C$_{6}$H$_{4}$S$_{4}$ (No. 14), at 1.5 GPa | PET-MAD-S 1.6+D3(BJ) (machine-learned potential) | lowest ω$_{opt}$(Γ) (< 0 if imaginary) -32.11 cm⁻¹
NaLiHgTe2 (I-4m2) | AM05 | lowest ω$_{opt}$(Γ) (< 0 if imaginary) 49.47 cm⁻¹
SnZnK$_{2}$Se$_{4}$ (No. 121) | SevenNet-0 (machine-learned potential) | lowest ω$_{opt}$(Γ) (< 0 if imaginary) 50.84 cm⁻¹
Ag3CrH6 (C2/m) | PET-OMat-S (machine-learned potential) (remark: doubtful: it relaxed to a cell whose proportions differ from the given one's by over 8%) | lowest ω$_{opt}$(Γ) (< 0 if imaginary) -66.23 cm⁻¹
Sn$_{2}$CuNi$_{8}$Co (No. 156) | MACE-MPA-0 (machine-learned potential) | lowest ω$_{opt}$(Γ) (< 0 if imaginary) 49.09 cm⁻¹
NiSr$_{2}$O$_{3}$F (No. 129) | PET-OMat-S (machine-learned potential) | lowest ω$_{opt}$(Γ) (< 0 if imaginary) 55.48 cm⁻¹
Co$_{2}$RhFe (No. 123) | PET-OMat-S (machine-learned potential) | lowest ω$_{opt}$(Γ) (< 0 if imaginary) 141.9 cm⁻¹
elemental silicon-III | LDA | lowest ω$_{opt}$(Γ) (< 0 if imaginary) 151.4 cm⁻¹
Ni$_{5}$Fe (No. 189) | PBEsol | lowest ω$_{opt}$(Γ) (< 0 if imaginary) 158.5 cm⁻¹
Ir$_{4}$Fe$_{3}$Si (No. 139) | PET-OMat-S (machine-learned potential) (remark: not the ground state) | lowest ω$_{opt}$(Γ) (< 0 if imaginary) 58.70 cm⁻¹
MoP (molybdenum monophosphide) (No. 194), -2% biaxial strain in the (0001) plane | PBEsol | lowest ω$_{opt}$(Γ) (< 0 if imaginary) 176.7 cm⁻¹
AgCo$_{3}$TaTi (No. 160) | EAM (force field) | lowest ω$_{opt}$(Γ) (< 0 if imaginary) -40.39 cm⁻¹